Computed values

diamond cubic elemental silicon, interstitial Ta atom, charge +2, spin 3/2, about Td symmetry, nucleus: Si with 4 Si at 2.35 to 2.36 Å, 4.54 Å from the atom with the most spin, mean of 12 alike; r2SCAN on HSE06 geometries (remark: sensitive to the k-mesh); atomic spin population (Voronoi partitioning) 0.007 electrons
ferroelectric orthorhombic hafnium(IV) oxide, missing O atom adjacent to substitutional C on the O site, charge -1, spin 1/2, on the O site with 3 Hf at a mean 2.10 Å and the O site with 4 Hf at a mean 2.18 Å, about C1 symmetry, nucleus: Hf with 5 O at 2.09 to 2.22 Å and 1 C at 2.10 Å, 3.91 Å from the atom with the most spin; PBEsol on HSE06 geometries (remark: this charge is never the stable one; the electron may be partly the host's own); atomic spin population (Voronoi partitioning) 0.135 electrons
4H-carborundum, missing Si atom adjacent to substitutional As on the Si site, 4H polytype, charge -2, spin 1/2, on the quasi-cubic site of Si and the quasi-cubic site of Si, about C1 symmetry, nucleus: Si with 4 C at 1.84 to 1.90 Å, 1.84 Å from the atom with the most spin; HSE06; atomic spin population (Voronoi partitioning) 0.014 electrons; PAW-sphere s spin population of the atom -0.003 electrons; local p-channel spin population (PAW-sphere projection) -0.008 electrons; integrated d spin density inside the atomic PAW sphere 0.013 electrons